Simulation summary

Td-WTe2 / vdW-DF-cx / spin magnetic moment of W 0.00 μ_B
monoclinic WO2 (space group P21/c) / MS2 / spin magnetic moment of W 0.00 μ_B
monoclinic W18O49 / revTPSS / spin magnetic moment of W 0.00 μ_B
β-tungsten oxide (W10O29) / revPBE+D3 (remark: D3 may have made this false) / spin magnetic moment of W 0.00 μ_B